When ordered Sc0.8In0.2N (C2/m, monoclinic) is calculated with DFT (r2SCAN), the computed band gap is 1.11 eV.
When PdCo (P-3m1, trigonal) (ε_biax = -1% in the (0001) plane) is calculated with DFT (PBE) (remark: not the ground state), the strain normal to the (0001) plane is 0.798 %.
We ran RPBE on ordered AlSe0.5S0.5 (Pmn21, orthorhombic) and found that its computed band gap is 1.71 eV.
We ran DFT (PBEsol) on CaGa2 (P6/mmm, hexagonal) (initial symmetry P-3m1) (remark: doubtful) and found that its lattice constant a is 4.330 Å and its shortest distance from Ga to another atom is 2.500 Å. When it is measured, a = 4.31, c = 4.31 Å (AlB2 type).
We ran DFT-LDA on PbCd6HgSe8 (Pm, monoclinic) (ε_biax = +1% in the (001) plane) and found that its volume is 29.0 Å³/atom.
When ordered MgCl1.5Br0.5 (P3m1, trigonal) is calculated with PBE+D3(BJ), the lattice constant a is 3.668 Å, the lattice constant c is 11.88 Å, the density is 2.818 g/cm³ and the mean distance to the nearest neighbour is 2.534 Å.
When MnCoNi (P3m1, trigonal) (+3% biaxial strain in (0001), no Poisson relaxation) is calculated with DFT (PBEsol) (remark: doubtful), the magnetic moment is 0.46 μB/atom.
We ran ADP (force field) on TaCu (C2/m, monoclinic) (remark: doubtful: it relaxed to a cell whose proportions differ from the given one's by over 8%) and found that its shear modulus (Hill average) is 50.22 GPa and its Young's modulus (Hill average) is 139.5 GPa.
When B6P (R-3m, rhombohedral) (at p = 3 GPa) is calculated with PET-OMat-S (machine-learned potential), the volume is 8.6 Å³/atom.
When tausonite (SrTiO3) is calculated with DFT (PBEsol), the density is 5.141 g/cm³, the mean distance to the nearest neighbour is 2.111 Å, the lattice constant a is 3.899 Å and the shortest distance from Ti to another atom is 1.949 Å. In the lab, SrTiO3 (Pm-3m) shows a density of 5.1 g/cm³ (cubic, 298 K) and a = 3.9 Å (cubic).
We ran rev-vdW-DF2 on Pt4Se7Te (Cm) (-1.6% biaxial strain in the (001) plane) and found that its density of states within about 0.4 eV of the Fermi level is 0.316 states/eV per atom, its energy relative to the unstrained cell is 3.784 meV/atom and its mean in-plane stress, positive in tension is -1.783 GPa.
We ran AM05 on ordered ZnSe0.8Te0.2 (I-4m2, tetragonal) (sheared by +4.5% between the [110] and [001] axes) and found that its hole mass (harmonic mean over directions) is 0.252 m_e.
We ran CHGNet 0.3.0+D3(BJ) (machine-learned potential) on Ce2HfO6 (P-3m1) and found that its volume is 12.5 Å³/atom.
We ran SCAN on Ta2NbSi6 (C222, orthorhombic) and found that its density of states at the Fermi level is 0.337 states/eV per atom.
When Ta2NbAsO10 (Amm2, orthorhombic) is calculated with PET-MAD-S 1.6 (machine-learned potential) (remark: without LO-TO splitting), the highest zone-center phonon is 1025 cm-1.
When Ag6InSi (P4/mmm, tetragonal) is calculated with DFT (PBEsol), the density of states within about 0.2 eV of the Fermi level is 0.272 states/eV per atom.
We ran DFT (PBE) on K2Ni3SiAs4 (C222, orthorhombic) and found that its volume is 20.5 Å³/atom.
We ran RPBE on a 2D sheet of BiSb3Te6 and found that its ionization potential is 5.10 eV.
When MnSbS2Br (C2/m, monoclinic) (NSP calculation) is calculated with DFT (r2SCAN) (remark: doubtful: it includes the strain energy of another functional's geometry), the energy relative to the ferromagnetic start is 2635 meV per Mn atom.
When a 2D sheet of NbMoS3Se (uniaxial Δa/a0 = -0.75%, with a the shortest lattice vector) is calculated with r²SCAN+rVV10 (remark: doubtful), the work function is 6.14 eV.
We ran HSEsol on Zn2SSe (P-4m2) and found that its computed smallest direct gap is 2.494 eV.
When VTiO3 (Pm-3m) (at 4 GPa) is calculated with PBE+rVV10L, the density of states within about 0.2 eV of the Fermi level is 0.687 states/eV per atom, the spin polarisation near the Fermi level is 99.21 % and the largest spin moment on one atom is 2.701 μB.
When ZrCr2N3 (I4/mmm, tetragonal) is calculated with DFT (PBEsol) (remark: not the ground state), the bulk modulus is 242 GPa.
When ordered In0.75Al0.25N (P3m1, trigonal) is calculated with DFT (PBEsol) (remark: doubtful: the gap is so narrow that the bands may be inverted), the hole mass (harmonic mean over directions) is 0.119 m_e.
We ran PET-MAD-S 1.6 (machine-learned potential) on ordered Mg0.5Zn0.5Se (P3m1, trigonal) and found that its bulk modulus is 53 GPa.
When rock salt GaN (Fm-3m, cubic) (ε_biax = -1.5% in the (001) plane) is calculated with HSE06@PBE (remark: doubtful: the step to a band edge, which was taken from another method's bands, may not hold here), the computed band gap is 1.37 eV. When unstrained GaN (wurtzite, P63mc) is measured, the band gap is 3.4 eV (at Γ).
We ran LAK on ordered Ta0.5Nb0.5N (P3m1, trigonal) and found that its density of states within about 0.2 eV of the Fermi level is 0.221 states/eV per atom and its mean Fermi velocity is 3.250 10⁵ m/s.
We ran revTPSS on ordered Zr1.5Ti0.5N (Imma, orthorhombic) (ordered Ima2 structure) and found that its density of states within about 0.4 eV of the Fermi level is 0.518 states/eV per atom.
We ran DFT-LDA on Ru2CoNiAl4 (R-3m, rhombohedral) and found that its density of states within about 0.2 eV of the Fermi level is 0.202 states/eV per atom.
When B3NP2 (P3m1, trigonal) (ε_[11-20] = +1.5%, uniaxial) is calculated with DFT (PBE), the volume is 10.0 Å³/atom.
When ordered Sn0.4Ge0.6 (Cm, monoclinic) (ε_biax = +0.75% in the (001) plane) is calculated with DFT (r2SCAN), the lattice constant a is 14.24 Å, the lattice constant b is 4.304 Å, the lattice constant c is 10.45 Å, the density is 5.442 g/cm³, the mean distance to the nearest neighbour is 2.543 Å and the shortest distance from Ge to its first shell of neighbours is 2.467 Å.
We ran PBE+U on MgCoZn8O10 (P3m1, trigonal) and found that its lattice constant a is 3.288 Å and its lattice constant c is 26.42 Å.